First-principles data

hexagonal ZnO (P63mc) with Be substituting for 2.78% of the Zn atoms (1.2×10²¹ cm⁻³), regularly spaced neutral dopants, constrained to the pristine r2SCAN cell, no SO coupling | TASK on r2SCAN geometries (remark: not checked against measurements) | Ω_cell × rms electron–dopant matrix element Mkk′ for k and k′ 0.60 Å⁻¹ apart at 1.05 eV from the band edge: 43 eV Å³